Simulation summary

- tetragonal Rb5CuO2Te (space group No. 123): SevenNet-l3i5 (machine-learned potential) lowest optical phonon at the zone centre (negative if imaginary) 35.29 cm⁻¹
- orthorhombic Sr2IrRuFe2Pb4 (space group No. 21): PET-OMat-S (machine-learned potential) lowest optical phonon at the zone centre (negative if imaginary) -49.29 cm⁻¹
- cubic YMnCo4 (space group No. 216): PBEsol lowest optical phonon at the zone centre (negative if imaginary) 140.7 cm⁻¹
- rhombohedral Ge3SeS5 (space group No. 146): rVV10 lowest optical phonon at the zone centre (negative if imaginary) 84.69 cm⁻¹
- orthorhombic Sr2AgAuCo2Si4 (space group No. 21): r2SCAN lowest optical phonon at the zone centre (negative if imaginary) 83.08 cm⁻¹
- B20 MnSi (space group No. 198), +2.25% biaxial strain in the (001) plane: PBEsol lowest optical phonon at the zone centre (negative if imaginary) 201.1 cm⁻¹
- tetragonal CaLa2Cd3 (space group No. 123), on the lattice of CaLa2Zn3: PBEsol lowest optical phonon at the zone centre (negative if imaginary) 71.07 cm⁻¹
- orthorhombic NbRuIrCo (space group No. 47): r2SCAN lowest optical phonon at the zone centre (negative if imaginary) 143.0 cm⁻¹